First-principles data

DFT-HSE06 predicts that a Va$_\text{Ag}^{×}$ center in Mg$_{2}$NiAg (Fm$\bar{3}$m) (32 atoms per supercell) has an electronic density of states near the Fermi level (within about 0.4 eV) of 0.331 states/eV per atom.
SG4 gives a neutral Al vacancy (site 1 of 4) in Mo3Cu4Al4 (Cm) (33-atom cell) an electronic density of states near the Fermi level (within about 0.4 eV) of 0.575 states/eV per atom.
DFT-PBEsol gives CoNi$_{2}$Ga (P4/mmm) an electronic density of states near the Fermi level (within about 0.4 eV) of 1.175 states/eV per atom, a spin polarization around the Fermi energy of -54.38 %, a largest local spin magnetic moment μ$_{spin}$ of 1.198 μB, a magnetocrystalline anisotropy energy E$_{MCA}$ (positive favors an easy axis) of 0.084 meV per atom, a magnetocrystalline anisotropy energy density (positive for an easy axis) of 1.222 MJ/m³ and an orbital part of the moment on the most strongly magnetic element of 0.084 μB.
DFT-r2SCAN gives ordered W$_{0.5}$Mo$_{0.5}$GeSi (P4/mmm) an electronic density of states near the Fermi level (within about 0.4 eV) of 0.152 states/eV per atom.
PBEsol+SOC predicts that UFeGe (P2$_{1}$/m) has an electronic density of states near the Fermi level (within about 0.4 eV) of 1.519 states/eV per atom, a largest local spin magnetic moment μ$_{spin}$ of 1.163 μB and a magnitude of the largest atomic orbital magnetic moment of 1.220 μB.
BLYP predicts that Ag$_{2}$CuIn (C2/m) has an electronic density of states near the Fermi level (within about 0.4 eV) of 0.300 states/eV per atom.
DFT-HSE06 predicts that a Ta$_\text{Ti}$ center (next to 1 Al, 12 Fe and 3 Ti) in Ti$_{3}$Fe$_{8}$Al (P3m1) (site fraction 1/9) (remark: doubtful) has an electronic density of states near the Fermi level (within about 0.4 eV) of 0.362 states/eV per atom, a spin polarization around the Fermi energy of -5.67 %, a total spin moment per cell of 47.4 μB and a largest local spin magnetic moment μ$_{spin}$ of 2.743 μB.
AM05 predicts that ordered TiV$_{2}$Mo$_{0.5}$W$_{0.5}$Si$_{2}$ (Cm) has an electronic density of states near the Fermi level (within about 0.4 eV) of 0.740 states/eV per atom.
DFT-r2SCAN gives an O$_\text{i}^{×}$ center in AgNiTe$_{2}$ (R$\bar{3}$m) (28 atoms per supercell) an electronic density of states near the Fermi level (within about 0.4 eV) of 0.511 states/eV per atom.
SCAN gives V$_{6}$CrRu (P4/mmm) an electronic density of states near the Fermi level (within about 0.4 eV) of 1.069 states/eV per atom.
r²SCAN+SOC predicts that Mo substituting for Ta in TaFeSi (Pnma) (1 in 8) has an electronic density of states near the Fermi level (within about 0.4 eV) of 0.628 states/eV per atom.
DFT (LDA) predicts that ordered Hf$_{0.4}$Zr$_{0.6}$Se$_{1.4}$Te$_{0.6}$ (P1) has an electronic density of states near the Fermi level (within about 0.4 eV) of 0.228 states/eV per atom.